Simulation summary

crystal; symmetry; functional; remark; result; lab value
MgS; F-43m; DFT-HSE06; doubtful: it includes the strain energy of another functional's geometry; formation energy per atom -1.55 eV per atom; MgS (Fm-3m): formation enthalpy -347 kJ/mol (298 K)
HfNbS4; P-3m1; rVV10; -; lowest ω_opt(Γ) (< 0 if imaginary) 19.07 1/cm; -